compound & case & theory & remark & binding energy (positive if bound) relative to interstitial H 5.0 Å into the amorphous InGaZnO4 (Fermi level at the VBM of amorphous InGaZnO4) [eV] & binding energy (positive if bound) relative to interstitial H 5.0 Å into the amorphous InGaZnO4 (Fermi level at mid-gap of amorphous InGaZnO4) [eV] & binding energy (positive if bound) relative to interstitial H 5.0 Å into the amorphous InGaZnO4 (Fermi level at the CBM of amorphous InGaZnO4) [eV] \\
\hline
an O vacancy with added H near the interface of amorphous SiO2 on amorphous InGaZnO4 (model 2) & 6.4 Å into the amorphous InGaZnO4 from interface 2 & HSE06 hybrid DFT & one site in one model; includes a wider rearrangement of the stack; a lower structure may be missing; the passivant doesn't stay bonded at the defect; not checked against measurements & 0.22 & 0.22 & 0.22 \\